formula, system, theory, nearest-neighbor Cl–Mg distance (6 Mg atoms) [angstrom], stretching force constant between chlorine and each of its 6 nearest magnesium atoms [eV/Å²]
magnesium monoxide, "chlorine at the oxygen position (ClO), charge +1", DFT-r2SCAN, 2.31, 5.4